Simulation summary

| Crystal | Space group | Case | Theory | Remark | Principal ²⁷Al hyperfine value (smallest in size) [MHz] | Principal ²⁷Al hyperfine value (middle in size) [MHz] | Principal ²⁷Al hyperfine value (largest in size) [MHz] |
|---|---|---|---|---|---|---|---|
| alpha-Al2O3 | R-3c | C on O's site next to Mg on Al's site, charge -1, spin 1, about C1 symmetry, nucleus: Al with 5 O at 1.85 to 2.00 Å and 1 C at 1.93 Å, 1.93 Å from the atom with the most spin | HSE06 | the isotropic part lacks core polarization | 19.7 | 20.9 | 35.8 |
| AlN | - | chromium substituting for aluminum, charge -1, spin 2, about C3v symmetry, nucleus: Al with 4 N at 1.85 to 1.91 Å, 3.08 Å from the atom with the most spin, mean of 3 alike | HSE06 | the isotropic part lacks core polarization | 1.52 | 1.59 | 3.57 |